DFT results

HoAu4 [I4/m, tetragonal] was studied in r2SCAN meta-GGA, where its plasma frequency equals 4.92 eV, its rms Fermi velocity equals 7.63 ×10⁵ m/s, its resistivity times mean free path equals 17.3 ×10⁻¹⁶ Ω m², its lowest plasma frequency equals 4.89 eV, its highest plasma frequency equals 4.94 eV and its resistivity times mean free path along best axis equals 16.4 ×10⁻¹⁶ Ω m².

Within r2SCAN meta-GGA, V3W3Si2 [R32, rhombohedral] is found to have a plasma frequency of 3.32 eV, a rms Fermi velocity of 3.95 ×10⁵ m/s, a resistivity times mean free path of 18.0 ×10⁻¹⁶ Ω m², a lowest plasma frequency of 3.29 eV, a highest plasma frequency of 3.38 eV and a resistivity times mean free path along best axis of 17.6 ×10⁻¹⁶ Ω m².

Ce3ZnS6 [Cmc21, orthorhombic] was studied in r2SCAN meta-GGA, where its plasma frequency equals 0.20 eV, its rms Fermi velocity equals 0.14 ×10⁵ m/s, its resistivity times mean free path equals 185 ×10⁻¹⁶ Ω m², its lowest plasma frequency equals 0.07 eV, its highest plasma frequency equals 0.27 eV and its resistivity times mean free path along best axis equals 119 ×10⁻¹⁶ Ω m².

Within r2SCAN meta-GGA, Hf3Fe4Al [P4/mmm] is found to have a plasma frequency of 3.09 eV, a rms Fermi velocity of 4.18 ×10⁵ m/s, a resistivity times mean free path of 23.8 ×10⁻¹⁶ Ω m², a lowest plasma frequency of 1.20 eV, a highest plasma frequency of 3.69 eV and a resistivity times mean free path along best axis of 17.3 ×10⁻¹⁶ Ω m².